{"compound": "Mo2S3Se", "system": "2D slab", "method": "DFT-PBE", "average in-plane Young's modulus of the sheet [N/m]": 118.7}
{"compound": "gallium oxychloride (GaOCl)", "system": "2D slab", "method": "DFT-PBEsol", "average in-plane Young's modulus of the sheet [N/m]": 99.43}
{"compound": "CdZnCl4", "system": "2D slab", "method": "rev-vdW-DF2", "average in-plane Young's modulus of the sheet [N/m]": 31.41}
{"compound": "ZrSeTe", "system": "2D slab", "method": "DFT-PBE", "average in-plane Young's modulus of the sheet [N/m]": 53.19}
{"compound": "AlSe", "system": "sheet", "method": "PET-OMat-S (machine-learned potential)", "average in-plane Young's modulus of the sheet [N/m]": 30.44}
{"compound": "Sb2SeTe2", "system": "2D slab", "method": "DFT-PBEsol", "average in-plane Young's modulus of the sheet [N/m]": 59.30}
{"compound": "boron arsenide (BAs)", "system": "2D slab", "method": "PET-OMat-S (machine-learned potential)", "average in-plane Young's modulus of the sheet [N/m]": 112.7}
{"compound": "phosphorus (P)", "system": "2D slab", "method": "PET-OMat-S (machine-learned potential)", "average in-plane Young's modulus of the sheet [N/m]": 56.24}
{"compound": "boron antimonide (BSb)", "system": "2D slab", "method": "RPBE", "average in-plane Young's modulus of the sheet [N/m]": 85.70}
{"compound": "Sn2SSe", "system": "2D slab", "method": "PET-MAD-S 1.6 (machine-learned potential)", "remark": "doubtful: it relaxed to a cell whose proportions differ from the given one's by over 8%", "average in-plane Young's modulus of the sheet [N/m]": 20.21}
{"compound": "gallium selenide (GaSe)", "system": "2D slab", "method": "DFT-PBEsol", "average in-plane Young's modulus of the sheet [N/m]": 71.16}
{"compound": "tin selenide (SnSe)", "system": "2D slab", "method": "DFT-PBEsol", "average in-plane Young's modulus of the sheet [N/m]": 44.46}